Simulation summary

Within PBEsol+U, a slab model of the (010) surface of Zr2O (roughly 8 Å in thickness, outermost Zr sites occupied by Hf) is found to have a density of states within about 0.2 eV of the Fermi level of 1.015 states/eV per atom. Within HSE, the trigonal Mo2Ti(11-20) surface in P-3m1, #164 (thickness t = 8.8 Å) is found to have a density of states within about 0.2 eV of the Fermi level of 0.880 states/eV per atom. the tetragonal InRh3Mg2(110) surface in P4/mmm, #123 (thickness t = 8.9 Å) was studied in GGA-PBEsol, where its density of states within about 0.2 eV of the Fermi level equals 0.665 states/eV per atom. rhombohedral ordered HfAs0.5P0.5 in R3m, #160 was studied in r2SCAN+SOC, where its density of states within about 0.2 eV of the Fermi level equals 0.124 states/eV per atom. the hexagonal RuTaGe(11-20) surface in P-6m2, #187 (thickness t = 4.3 Å) was studied in HSE (remark: doubtful), where its density of states within about 0.2 eV of the Fermi level equals 0.617 states/eV per atom. cubic GaCoFeSi in F-43m, #216 was studied in r²SCAN, where its density of states within about 0.2 eV of the Fermi level equals 0.545 states/eV per atom, its mean Fermi velocity equals 2.095 10⁵ m/s, its shear modulus (Hill average) equals 106.4 GPa, its Young's modulus (Hill average) equals 277.6 GPa, its elastic constant C11 equals 359.2 GPa and its elastic constant C12 equals 175.1 GPa. the cubic IrMoZrHf(110) surface in F-43m, #216 (thickness t = 4.6 Å) was studied in TASK, where its density of states within about 0.2 eV of the Fermi level equals 0.871 states/eV per atom. the tetragonal GaNbZr(100) surface in P4/nmm, #129 (thickness t = 7.6 Å) was studied in HSE, where its density of states within about 0.2 eV of the Fermi level equals 0.641 states/eV per atom. the orthorhombic NbZr2Hf2N5(010) surface in Imm2, #44 (thickness t = 9.0 Å) was studied in v2-sregTM, where its density of states within about 0.2 eV of the Fermi level equals 0.343 states/eV per atom. the tetragonal Ir8V(100) surface in I4/mmm, #139 (thickness t = 8.1 Å) was studied in optB88-vdW, where its density of states within about 0.2 eV of the Fermi level equals 1.063 states/eV per atom. the rhombohedral Co2Ir2Ru(10-11) surface in R-3m, #166 (thickness t = 9.1 Å) was studied in r2SCAN+rVV10, where its density of states within about 0.2 eV of the Fermi level equals 1.110 states/eV per atom, its spin polarisation near the Fermi level equals -17.11 % and its largest spin moment on one atom equals 2.177 μB. Within HISS, tetragonal AlPd3 in I4/mcm, #140 is found to have a density of states within about 0.2 eV of the Fermi level of 0.272 states/eV per atom. trigonal Pd2LaBaSb2 in P-3m1, #164 was studied in GGA-PBEsol, where its density of states within about 0.2 eV of the Fermi level equals 0.431 states/eV per atom, its shear modulus (Hill average) equals 25.30 GPa, its Young's modulus (Hill average) equals 67.76 GPa, its elastic constant C11 equals 128.0 GPa, its elastic constant C12 equals 91.42 GPa and its elastic constant C13 equals 37.97 GPa. The (100) surface of TaNbNi in Fddd (7.5 Å film) was studied in r²SCAN, where its density of states within about 0.2 eV of the Fermi level equals 1.062 states/eV per atom. Within HSE, a slab model of the (10-10) surface of Sn2Pd6Si (thickness: approx. 12 Å, indexing: ordered cell, substitution: Ni for outermost Pd) is found to have a density of states within about 0.2 eV of the Fermi level of 0.233 states/eV per atom. the cubic TaGe(001) surface in P213, #198 (thickness t = 7.6 Å) was studied in HSE, where its density of states within about 0.2 eV of the Fermi level equals 0.347 states/eV per atom. Within r²SCAN, the monoclinic Sr6GeN2(010) surface in C2/m, #12 (thickness t = 5.3 Å) is found to have a density of states within about 0.2 eV of the Fermi level of 0.425 states/eV per atom. the tetragonal Y2Mg3(110) surface in P4/mmm, #123 (thickness t = 5.3 Å) was studied in r²SCAN, where its density of states within about 0.2 eV of the Fermi level equals 0.874 states/eV per atom. Within GGA-PBEsol, hexagonal InPdPtLa in P-6m2, #187 is found to have a density of states within about 0.2 eV of the Fermi level of 0.475 states/eV per atom, a shear modulus (Hill average) of 36.39 GPa, a Young's modulus (Hill average) of 97.88 GPa, an elastic constant C11 of 168.2 GPa, an elastic constant C12 of 100.0 GPa and an elastic constant C13 of 71.76 GPa. the CsCl-type UAs(110) surface (thickness t = 12.2 Å) was studied in r2SCAN+SOC, where its density of states within about 0.2 eV of the Fermi level equals 0.876 states/eV per atom, its largest spin moment on one atom equals 2.709 μB and its largest orbital moment on one atom, in size equals 1.202 μB. Within HSE, the tetragonal VTi(001) surface in P4/nmm, #129 (thickness t = 12.9 Å) is found to have a density of states within about 0.2 eV of the Fermi level of 1.044 states/eV per atom. Within HSE, the (110) surface of AgCu3 in P4/mmm (5.7 Å film) (remark: doubtful) is found to have a density of states within about 0.2 eV of the Fermi level of 0.328 states/eV per atom. Within r²SCAN, a slab model of the (110) surface of AuSc (roughly 14 Å in thickness, outermost Sc sites occupied by Li) is found to have a density of states within about 0.2 eV of the Fermi level of 0.564 states/eV per atom. Within HSE, the orthorhombic SnPd2Ca(001) surface in Pmmn, #59 (thickness t = 10.6 Å) is found to have a density of states within about 0.2 eV of the Fermi level of 0.298 states/eV per atom. the hexagonal Sn3Rh2(11-20) surface in P63/mmc, #194 (thickness t = 8.3 Å) was studied in GGA-PBEsol, where its density of states within about 0.2 eV of the Fermi level equals 0.597 states/eV per atom. Within GGA-PBEsol, the tetragonal NiIrBaSi2(100) surface in I-4m2, #119 (thickness t = 8.0 Å) is found to have a density of states within about 0.2 eV of the Fermi level of 0.553 states/eV per atom. Within r²SCAN, a slab model of the (101) surface of ZnW4Ta5 (~13 Å thick ({510} of the parent cubic lattice), outermost Ta replaced by Nb) is found to have a density of states within about 0.2 eV of the Fermi level of 0.660 states/eV per atom. tetragonal Zn4Ag in I4/m, #87 was studied in HSE, where its density of states within about 0.2 eV of the Fermi level equals 0.234 states/eV per atom. the tetragonal NbTa2ZrN4(110) surface in P4mm, #99 (thickness t = 11.0 Å) was studied in GGA-PBEsol (remark: doubtful), where its density of states within about 0.2 eV of the Fermi level equals 0.379 states/eV per atom. AuCu4 in I4/m was studied in r2SCAN-L, where its density of states within about 0.2 eV of the Fermi level equals 0.292 states/eV per atom. Within HSE, the (11-20) surface of ScRu2CoGa4 in R-3m (8.5 Å film) is found to have a density of states within about 0.2 eV of the Fermi level of 0.441 states/eV per atom. SrRuNiO6 in P312 was studied in LDA+SOC, where its density of states within about 0.2 eV of the Fermi level equals 0.729 states/eV per atom, its largest spin moment on one atom equals 0.826 μB and its largest orbital moment on one atom, in size equals 0.037 μB.